Computed values

Ge dangling bond (backed by two Si and one Ge) with added H near the interface of SiO2 on relaxed Si0.75Ge0.25(001), 1.4 Å from interface 1 on the Si0.75Ge0.25 side / HISS (remark: one site in one model; shallow levels aren't counted; a lower structure may be missing) / q (E_VBM ≤ E_F ≤ E_CBM, Si0.75Ge0.25): 0.00 e